Simulation summary

TiIr2 (Fd-3m) by MACE-MPA-0 (machine-learned potential) -> formation energy -0.4 eV atom⁻¹
PtGeTe (Pca21) by HSE06 (remark: doubtful: it includes the strain energy of another functional's geometry) -> formation energy -0.6 eV atom⁻¹
LuPo (lutetium polonide) (Fm-3m) by PET-MAD-S 1.6 (machine-learned potential) -> formation energy -0.8 eV atom⁻¹
Sc4NS (C2/m) by HSE06 (remark: doubtful: it includes the strain energy of another functional's geometry) -> formation energy -1.3 eV atom⁻¹
ordered Hf0.5Ti0.5RhSi (Pmn2_1) by HSE06 -> formation energy -1.2 eV atom⁻¹
Zn3Ga5 (R-3m) by r2SCAN+D3(BJ) (remark: doubtful: it includes the strain energy of another functional's geometry) -> formation energy 0.1 eV atom⁻¹
YSc2S3 (P-3m1) by BEEF-vdW (remark: doubtful: it includes the strain energy of another functional's geometry) -> formation energy -1.9 eV atom⁻¹
Sc2IrPt3 (R-3m) by SOGGA -> formation energy -0.8 eV atom⁻¹
MgSc5Ni4 (P4/mmm) by HSE06 (remark: doubtful: it includes the strain energy of another functional's geometry) -> formation energy -0.4 eV atom⁻¹
Mg3La2YZn6In3 (F222) by r2SCAN -> formation energy -0.4 eV atom⁻¹
Hf3Se2 (I4/mmm), two-dimensional crystal, 1 ML by rVV10 -> formation energy -0.8 eV atom⁻¹
CuAg3Zn2Si2S8 (P1) by PBEsol -> formation energy -0.5 eV atom⁻¹